Computed values

Q: What does HSE06 hybrid DFT give for CdMg2Te3 [#9]?
A: The magnetic moment is 0.00 μB per atom.

Q: What does G₀W₀@r2SCAN (with r2SCAN's spin-orbit coupling added) give for Sn2Ag3Si3P6 [#217]?
A: The computed least direct gap by G0W0 with spin-orbit coupling is 0.60 eV and the computed excess of the least direct gap over the band gap by G0W0 with spin-orbit coupling is 0.04 eV.

Task: estimate the time-dependent r2SCAN result for MoHoCa2O6 [#14].
Answer: main peak of electron energy loss by TDDFT 37.6 eV

Task: estimate the Boltzmann equation in r2SCAN, with Si's mass set to 65.4 result for orthorhombic ZnSiN2 [Pna21] (temperature: 300, grain: 20, mass of: Si, mass: 65.4).
Answer: mean lattice thermal conductivity in grains of 20 nm at 300 K by the Boltzmann equation in r2SCAN, with one element's mass changed 5.81 W/(m K)

Q: What does r2SCAN+rVV10 give for K2GeSe3 [P-1]?
A: The density is 3.49 g/cm³, the energy above competing phases is -10 meV/atom and the cohesive energy is 3.34 eV/atom.
In the lab, K2GeSe3 (P-1) shows a density of 3.48 g/cm³ (triclinic, directly measured density).

Task: estimate the r2SCAN meta-GGA result for a (0001) slab of CuCa5Si3 [#193].
Answer: surface energy 0.40 J/m²

Task: estimate the r2SCAN meta-GGA result for Pd2MnZn2O8 [#12].
Answer: density 6.18 g/cm³, energy above competing phases 39 meV/atom and cohesive energy 4.03 eV/atom

Task: estimate the HSE06 hybrid DFT result for InCd2NaS4 [#31].
Answer: strongest Raman line above 50 cm⁻¹ in HSE06 324 cm⁻¹, scattering efficiency of the strongest Raman line above 50 cm⁻¹ in HSE06 86.5 10⁻⁹ per cm and steradian, scattering efficiency of all the Raman lines above 50 cm⁻¹, longitudinal ones aside, in HSE06 359.7 10⁻⁹ per cm and steradian, share of the strongest Raman line in the spectrum's area, in HSE06 24 % and highest vibration at Γ, without the longitudinal shift, in HSE06 329 cm⁻¹